[PBE0-D3(BJ)//ωB97X-D3(BJ)] the gas-phase ion-pair formation e⁻ + HfCp(OMe) → HfCp⁺ + OCH3⁻ + e⁻ (remark: not checked against measurements; a ground state's spin is unsure): thermochemical threshold at 0 K = 9.63 eV
[HSE06 ΔSCF] a-Al2O3/a-InGa3Zn2O8 stack, O atom (bonded to 3 Al at 1.77 to 1.87 Å; 2.4 Å from the defect's centre; 5.3 Å into the amorphous Al2O3 from the interface) at an O vacancy (charge 0; 5.2 Å into the amorphous Al2O3 from the interface) in a stack (remark: atoms' shifts narrowly missed their lab check; one small model of the interface): ΔBE (O 1s, same atom, with defect minus without) = -0.04 eV
[scalar-relativistic ωB97M-V] neutral Cu atom interacting with a neutral W atom in vacuum, zero of energy at infinitely separated atoms, lowest electronic state obtained (remark: not checked against measurements): interatomic potential at 0.8 Å = 415.2 eV, interatomic potential at 0.9 Å = 243.6 eV
[B2GP-PLYP-D3(BJ)//ωB97X-D3(BJ)] the gas-phase dissociative electron attachment e⁻ + AsBr3 → AsBr2⁻ + Br (remark: not checked against measurements; a ground state's spin is unsure): thermochemical threshold at 0 K = 0.69 eV
[r2SCAN+rVV10] Mo(110), with half a layer of O in threefold hollows (2×1), reaction Ru(dmbd)(CO)3 → C9H9O3Ru* + H* (by C-H scission, on the surface's metal atoms; Ru(dmbd)(CO)3 = tricarbonyl(2,3-dimethylbutadiene)ruthenium), 1.12 nm² cell (remark: this method missed its lab check on barriers; includes a rearrangement of the surface): activation barrier relative to the adsorbed state = 1.85 eV
[transition-state theory on r2SCAN+rVV10] clean Ge(111) 2×2 surface with Ge adatoms, reaction AsH3(g) → AsH2* + H* (dissociative adsorption; AsH2 goes to the Ge adatom and H to the Ge rest atom) at an adatom and the nearest rest atom (bare Ge and bare Ge), 1.66 nm² slab cell (remark: this method missed its lab check on barriers): log10 of the gas-surface reaction rate in s⁻¹ per free site at a reactant gas pressure of 1 Torr and 300 °C = 1.8, log10 of the gas-surface reaction rate in s⁻¹ per free site at a reactant gas pressure of 1 Torr and 400 °C = 1.9, log10 of the gas-surface reaction rate in s⁻¹ per free site at a reactant gas pressure of 1 Torr and 500 °C = 2.0, log₁₀ of the first-order rate constant for reaction from the adsorbed state, in s⁻¹, at 300 °C = 8.8, log₁₀ of the first-order rate constant for reaction from the adsorbed state, in s⁻¹, at 400 °C = 9.1, log₁₀ of the first-order rate constant for reaction from the adsorbed state, in s⁻¹, at 500 °C = 9.4
[LAK ΔSCF on r2SCAN geometries] monoclinic HfO2(001) film with Ti3AlC(001) top and bottom electrodes, O atom (bonded to 2 Hf at 2.00 to 2.03 Å and 1 Ti at 2.15 Å; 2.9 Å from the defect's centre; 2.1 Å into the monoclinic HfO2(001) from the electrode's outer plane) at interstitial N (0.4 Å outside the electrode's outer plane) in a stack (remark: atoms' shifts narrowly missed their lab check; one small model of the interface; the stack's own moments are left out; the oxide's binding energies are probably too high): binding energy of the oxygen 1s core level from the Fermi energy, calibrated using one experimental line = 530.83 eV
[scalar-relativistic r2SCAN] neutral Cu atom interacting with a neutral Pb atom in vacuum, lowest state found, repulsive part of V(R), classical collision of moving Pb with stationary Cu, lab-frame projectile energy (remark: not checked against measurements): nuclear contribution to the stopping cross section at 426 eV = 721 eV Å², nuclear contribution to the stopping cross section at 1278 eV = 1410 eV Å², nuclear contribution to the stopping cross section at 4261 eV = 2640 eV Å², nuclear contribution to the stopping cross section at 12782 eV = 4400 eV Å²
[scalar-relativistic r2SCAN] an isolated pair of neutral Li and Rh atoms, lowest electronic state found, spin-unrestricted: number of excess majority-spin electrons at a distance of 0.1 Å = 0.00, number of excess majority-spin electrons at a distance of 0.125 Å = 0.00, number of excess majority-spin electrons at a distance of 0.15 Å = 0.00, number of excess majority-spin electrons at a distance of 0.2 Å = 0.00, number of excess majority-spin electrons at a distance of 0.25 Å = 0.00, number of excess majority-spin electrons at a distance of 0.3 Å = 0.00
[transition-state theory on ωB97M-V//r2SCAN+rVV10] a-SiO2 (4.1 OH/nm²), reaction [C2F3O2]* + Hf(NMe2)4 → NMe2* + [C2F3O2]Hf(NMe2)3 (Hf(NMe2)4 = tetrakis(dimethylamido)hafnium) at a full inhibitor layer of CF3COOH (bound by CF3COOH + OH* → C2O2F3* + H2O; 3.4 per nm²), 1.45 nm² supercell, gas pressure 10 Pa (remark: not checked against measurements; a higher saddle may lie on the way; from a constrained structure, not a true saddle; one patch of a glass that a learned potential made; the by-product is still bonded; the separated products may be too high; the slab has a lower form; with estimated vibrations): lg(r_net / s⁻¹) per site, competing pathways excluded, T = 150 °C = 2.3, lg(r_net / s⁻¹) per site, competing pathways excluded, T = 250 °C = 0.8, lg(r_net / s⁻¹) per site, competing pathways excluded, T = 350 °C = -0.1
[r2SCAN ΔSCF] β-silicon nitride, Sb_Si defect, charge +1, atom: Si with 4 N at 1.71 to 1.75 Å, 3.0 Å from the defect (remark: such values missed their lab check; the frozen core may make Si's shifts 10 to 20% too large): Si 2p XPS chemical shift relative to the defect-free host = 0.59 eV, initial-state component of the silicon 2p XPS chemical shift, referenced to the defect-free host = 0.60 eV, final-state term of the Si 2p CLS (referenced to the defect-free bulk) = -0.01 eV
[CCSD(T)//ωB97X-D3(BJ)] gas-phase negative ion formation via e⁻ + RuCl(CO) → Ru(CO)⁻ + Cl (remark: not checked against measurements; a ground state's spin is unsure; spin-contaminated): thermochemical threshold at 0 K = 2.30 eV